First-principles data

According to r2SCAN, hollandite-type KO<sub>12</sub>Ti<sub>6</sub> (remark: the magnetic order is undecided) has a magnetic moment per atom of 0.05 μ_B/atom.
According to r2SCAN, LaSnO in Cmcm has a magnetic moment per atom of 0.00 μ_B/atom.
According to HSE06, Ag3PO4 in P-43n has a magnetic moment per atom of 0.00 μ_B/atom.
According to vdW-DF3-opt2, Ta2NbSe2S4 in Cmcm has a magnetic moment per atom of 0.00 μ_B/atom.
At the r2SCAN+rVV10 level, Hg<sub>7</sub>Cd<sub>24</sub>RhTe<sub>32</sub> (mercury cadmium rhodium telluride) in #215 shows a magnetic moment per atom of 0.00 μ_B/atom.
According to r2SCAN, Sr4Fe3O10 in I4/mmm (remark: the magnetic order is undecided) has a magnetic moment per atom of 0.69 μ_B/atom.
According to r2SCAN, Al<sub>2</sub>B<sub>2</sub>CaO<sub>7</sub> in #167 has a magnetic moment per atom of 0.00 μ_B/atom.
At the r2SCAN level, TiAl<sub>2</sub>Si (titanium aluminum silicide) in #119 shows a magnetic moment per atom of 0.00 μ_B/atom.